{"formula": "CO2", "sg": "Pbcn", "xc": "the RPA on formation and cohesion (on r2SCAN's orbitals)", "compound formation energy from RPA total energies [eV/atom]": -1.37, "RPA atomization energy per atom [eV/atom]": 5.37}
{"formula": "rock-salt LaP", "sg": "Fm-3m", "xc": "r2SCAN+rVV10", "K0 [GPa]": 78, "experiment": "bulk modulus 67 GPa"}
{"formula": "Lu4O5 (lutetium oxide)", "sg": "C2/m", "xc": "DFT (r2SCAN)", "volumetric mass density [g/cm³]": 9.86, "energy above the convex hull of competing phases [meV per atom]": 99, "energy of cohesion [eV/atom]": 6.98}
{"formula": "AlCaBC2", "sg": "I-4m2", "xc": "a learned potential, on a structure that the potential relaxed and DFT didn't", "equilibrium volume V0 from ML force field relaxation only (no DFT relaxation) [Å³ per atom]": 12.73, "MLIP formation energy (MLIP-relaxed structure, no DFT relaxation) [eV/atom]": -0.064, "machine-learned force field energy above the hull of competing phases (MLFF-optimised geometry, not optimised by DFT) [meV per atom]": 332}
{"formula": "CrSbO4", "sg": "I41md", "xc": "r2SCAN+U", "E_form [eV/atom]": -2.00}
{"formula": "Hf3Te5 (hafnium telluride)", "sg": "C2/m", "xc": "r2SCAN+rVV10", "E_form [eV/atom]": -0.94}
{"formula": "ZnCoO2 (zinc cobalt oxide)", "sg": "P3m1", "xc": "r2SCAN+U", "cell volume per atom [Å³ per atom]": 11.9}
{"formula": "intermetallic MnFeSn", "sg": "Pnma", "xc": "DFT (r2SCAN)", "volumetric mass density [g/cm³]": 7.83, "energy above the convex hull of competing phases [meV per atom]": 139, "energy of cohesion [eV/atom]": 3.61, "density of states at the Fermi level [per eV per atom]": 0.57}
{"formula": "Cu2Mo2Te5", "sg": "R-3", "xc": "r2SCAN+rVV10", "net magnetic moment μ [μB per atom]": 0.00}
{"formula": "intermetallic La3Co14Ir", "sg": "P-62m", "xc": "DFT (r2SCAN)", "largest local moment [Bohr magnetons]": 1.90, "magnetization [T]": 0.99, "modulus of the electron spin polarization P(EF) [%]": 67, "magnetic energy difference ΔE = E_other − EFM (lowest-energy other order) [meV per magnetic atom]": 55}
{"formula": "CaCu3Tc4O12", "sg": "Im-3", "xc": "r2SCAN+U", "volumetric mass density [g/cm³]": 6.42, "energy above the convex hull of competing phases [meV per atom]": -16}
{"formula": "CoGa2Se3 (cobalt gallium selenide)", "sg": "R-3m", "xc": "r2SCAN+rVV10", "E_form [eV/atom]": -0.52}
{"formula": "Mg6CrO7", "sg": "C2/m", "xc": "hybrid DFT (HSE06)", "calculated bandgap [eV]": 4.14}
{"formula": "V4MnFe2", "sg": "Cmmm", "xc": "DFT (r2SCAN)", "volumetric mass density [g/cm³]": 6.82, "energy above the convex hull of competing phases [meV per atom]": 39, "energy of cohesion [eV/atom]": 4.56, "density of states at the Fermi level [per eV per atom]": 0.64}
{"formula": "AlPO4", "sg": "Cmcm", "xc": "DFT (r2SCAN)", "volumetric mass density [g/cm³]": 3.49, "energy above the convex hull of competing phases [meV per atom]": 55, "energy of cohesion [eV/atom]": 5.86, "experiment": "AlPO4 (berlinite (trigonal), P3121): density 2.63 g/cm³ (from lattice parameters)"}
{"formula": "HfFeNS2", "sg": "P3m1", "xc": "r2SCAN+rVV10", "cell volume per atom [Å³ per atom]": 16.4}
{"formula": "intermetallic HfCoNi4", "sg": "F-43m", "case": "(111) facet", "xc": "DFT (r2SCAN)", "surface energy γ [J m-2]": 2.38}
{"formula": "BiNi2AlO6 (bismuth nickel aluminum oxide)", "sg": "R3", "xc": "r2SCAN+U+rVV10", "largest local moment [Bohr magnetons]": 1.68, "magnetic energy difference ΔE = E_other − EFM (lowest-energy other order) [meV per magnetic atom]": -2}
{"formula": "Sc3Mn2Si3 (scandium manganese silicide)", "sg": "Cmcm", "xc": "DFT (r2SCAN)", "E_form [eV/atom]": -0.72}
{"formula": "intermetallic Y2FeRu", "sg": "I4/mmm", "case": "(100) facet", "xc": "DFT (r2SCAN)", "surface energy γ [J m-2]": 1.12}
{"formula": "CaBe5P4 (calcium beryllium phosphide)", "sg": "R3m", "xc": "hybrid DFT (HSE06)", "calculated bandgap [eV]": 0.46}
{"formula": "MnO (manganese oxide)", "sg": "P21/c", "xc": "r2SCAN+U", "E_form [eV/atom]": -1.93, "experiment": "MnO (Fm-3m): formation enthalpy -384.9 kJ/mol (298 K)"}
{"formula": "Cs2BaTe2", "sg": "Ibam", "xc": "r2SCAN+rVV10", "E_form [eV/atom]": -1.45}
{"formula": "Zr2FeMnY2Ca2O12", "sg": "Cc", "xc": "hybrid DFT (HSE06)", "HSE06 mean altermagnetic band splitting [eV]": 0.066}